Calculated properties

* monoclinic AgPb2MnCl8 (P2/m): r²SCAN+U+rVV10 nearest-neighbour bond length d(Ag–Cl) 2.48 Å, nearest-neighbour bond length d(Mn–Cl) 2.48 Å, nearest-neighbour bond length d(Pb–Cl) 2.82 Å